Simulation summary

According to r2SCAN molecular dynamics, a recoiling N atom in BN (hexagonal BN structure, bonded to 3 B, 192-atom cell at 0 K, at r2SCAN+rVV10's lattice, kicked along [0 -1 1 0.32], 63° from pointing at a bonded neighbour, on a line that passes 1.2 Å from the B atom 2.6 Å ahead) has a peak kinetic energy of any non-PKA atom (11.9 eV recoil) of 0.6 eV, a peak kinetic energy of any non-PKA atom (14.3 eV recoil) of 0.9 eV, a peak kinetic energy of any non-PKA atom (17.2 eV recoil) of 1.3 eV, a peak kinetic energy of any non-PKA atom (20.6 eV recoil) of 1.7 eV, a peak kinetic energy of any non-PKA atom (22.6 eV recoil) of 2.1 eV and a peak kinetic energy of any non-PKA atom (24.8 eV recoil) of 1.3 eV.

At the r2SCAN molecular dynamics level, a recoiling Si atom in SiC [P63mc] (4H polytype, on one of the polytype's inequivalent sites, bonded to 4 C, 192-atom cell at 0 K, kicked about 3° off [0001], 3° from pointing at a bonded neighbour, on a line that passes 0.1 Å from the C atom 1.9 Å ahead) shows a peak kinetic energy of any non-PKA atom (35.7 eV recoil) of 21.2 eV, a peak kinetic energy of any non-PKA atom (42.8 eV recoil) of 26.4 eV, a peak kinetic energy of any non-PKA atom (51.4 eV recoil) of 32.8 eV, a peak kinetic energy of any non-PKA atom (56.3 eV recoil) of 36.5 eV, a peak kinetic energy of any non-PKA atom (61.6 eV recoil) of 40.5 eV and a peak kinetic energy of any non-PKA atom (67.5 eV recoil) of 45.0 eV.

At the r2SCAN molecular dynamics level, a recoiling In atom in InGaAs<sub>2</sub> (CuAu-ordered ZB, knock-on atom with 4 As neighbours, 144-atom box at 0 K, near-[100] recoil (≈3° off), 56° off the nearest bond, undeflected path passing 1.9 Å from the As atom 4.5 Å ahead) shows a peak kinetic energy of any non-PKA atom (6.91 eV recoil) of 0.6 eV, a peak kinetic energy of any non-PKA atom (8.29 eV recoil) of 0.8 eV, a peak kinetic energy of any non-PKA atom (9.95 eV recoil) of 0.9 eV, a peak kinetic energy of any non-PKA atom (11.9 eV recoil) of 0.8 eV, a peak kinetic energy of any non-PKA atom (14.3 eV recoil) of 1.7 eV and a peak kinetic energy of any non-PKA atom (17.2 eV recoil) of 3.5 eV.

At the r2SCAN molecular dynamics level, a recoiling Ga atom in GaSb [F-43m] (bonded to 4 Sb, 144-atom cell at 0 K, kicked along [-1 0.15 0.55], 46° from pointing at a bonded neighbour, on a line that passes 1.2 Å from the Sb atom 4.9 Å ahead) shows a peak kinetic energy of any non-PKA atom (6.91 eV recoil) of 1.3 eV, a peak kinetic energy of any non-PKA atom (8.29 eV recoil) of 1.2 eV, a peak kinetic energy of any non-PKA atom (9.95 eV recoil) of 1.6 eV, a peak kinetic energy of any non-PKA atom (11.9 eV recoil) of 2.0 eV, a peak kinetic energy of any non-PKA atom (14.3 eV recoil) of 3.5 eV and a peak kinetic energy of any non-PKA atom (17.2 eV recoil) of 5.5 eV.

At the r2SCAN molecular dynamics level, a recoiling Te atom in Sb<sub>2</sub>Te<sub>3</sub> (Bi2Te3-type, 3 Sb nearest neighbours, 140 atoms, 0 K, lattice fixed at r2SCAN+rVV10, PKA launched about 3° off [11-20], 42° away from a bonded neighbour, passing 0.2 Å from the Te atom lying 4.3 Å ahead) shows a peak kinetic energy of any non-PKA atom (14.3 eV recoil) of 5.0 eV.